When In2Al2P3As in Pm (on the lattice of In2Al2P3Sb) is calculated with HSE, the calculated Eg (direct) is 1.533 eV.